compound; space group; case; functional; result; expt.
antiperovskite Cr3GaN; Pm-3m; -2.4% biaxial strain in the (001) plane; r²SCAN; lowest zone-center optical phonon frequency (negative if imaginary) -32.68 cm-1; -
orthorhombic Sn5Ge3O8; Imm2, No. 44; -; rVV10; lowest zone-center optical phonon frequency (negative if imaginary) -51.73 cm-1; -
trigonal Mg3Zn3S5Se; P3m1, No. 156; -; PET-MAD-S 1.6 (machine-learned potential); lowest zone-center optical phonon frequency (negative if imaginary) 41.17 cm-1; -
orthorhombic TaNbC2; Imm2, No. 44; -; GGA-PBE; lowest zone-center optical phonon frequency (negative if imaginary) 114.7 cm-1; -
tetragonal zirconium(IV) silicate (ZrSiO4); I4_1md, No. 109; -; DFT-LDA; "lowest zone-center optical phonon frequency (negative if imaginary) -124.6 cm-1; mean high-frequency relative permittivity 4.621; static refractive index n(0) averaged over directions 2.150; optical birefringence (extraordinary minus ordinary) 0.049"; "ZrSiO4 (phase not stated): electronic permittivity = 3.8 (refractive index squared); ZrSiO4 (zircon, I41/amd): refractive index = 1.923 (at 589 nm, approximate), size of the birefringence = 0.055 (single crystal, visible)"
alpha-cristobalite SiO2; P41212; -2% uniaxial strain along [001]; Tersoff (force field); lowest zone-center optical phonon frequency (negative if imaginary) 44.94 cm-1; -
trigonal TiSiC2; P3m1, No. 156; -; PET-OMat-S+D3(BJ) (machine-learned potential); lowest zone-center optical phonon frequency (negative if imaginary) 54.51 cm-1; -
monoclinic In2GaAlS6; Cm, No. 8; -; MACE-MPA-0 (machine-learned potential); lowest zone-center optical phonon frequency (negative if imaginary) -40.22 cm-1; -
monoclinic In6PAs2Sb3; Pm, No. 6; -; PET-MAD-S 1.6 (machine-learned potential); lowest zone-center optical phonon frequency (negative if imaginary) 34.14 cm-1; -
orthorhombic CuAgAl; Pmmm, No. 47; -; GGA-PBEsol; lowest zone-center optical phonon frequency (negative if imaginary) -69.18 cm-1; -
chalcopyrite CdSnAs2; I-42d; -; SevenNet-l3i5+D3(BJ) (machine-learned potential); lowest zone-center optical phonon frequency (negative if imaginary) 38.62 cm-1; -
trigonal TiSnS4; P-3m1, No. 164; biaxially strained by +1.6% in the (0001) plane, cell otherwise fixed; PBE+D3(BJ); lowest zone-center optical phonon frequency (negative if imaginary) 31.60 cm-1; -
cubic AuZn3; Pm-3m, No. 221; -; GGA-PBE; lowest zone-center optical phonon frequency (negative if imaginary) 70.94 cm-1; -
CuAu-ordered copper indium selenide; -; -2% (001) biaxial strain; PBEsol+D3; lowest zone-center optical phonon frequency (negative if imaginary) 41.71 cm-1; -
tetragonal Ba2SrHf3O9; P4/mmm, No. 123; -; GGA-PBE; lowest zone-center optical phonon frequency (negative if imaginary) 11.39 cm-1; -
cubic YTiO3; Pm-3m, No. 221; -; GGA-PBE; lowest zone-center optical phonon frequency (negative if imaginary) -118.3 cm-1; -